Calculated properties

With LAK on r²SCAN geometries, we obtain for an O atom (bonded to 1 In, 1 Ga and 1 Zn; 3.06 Å from the defect) at an O vacancy holding one H (charge -1; as H on metal; the missing O was bonded to 2 Ga and 2 Zn; nearest metals Ga at 1.8 Å, Zn at 2.5 Å, Ga at 2.9 Å, In at 3.3 Å and Zn at 3.5 Å) in InGaZnO4 in a low-density amorphous state at 5.24 g/cm³ (remark: such values missed their lab check; a learned potential made the glass; it may ionize in a larger cell; metals trap two of the electrons, and in HSE06 such forms are almost never as stable as charge +1; includes a lasting rearrangement of the glass) a ¹⁷O QCC (C_Q) of 4.63 MHz.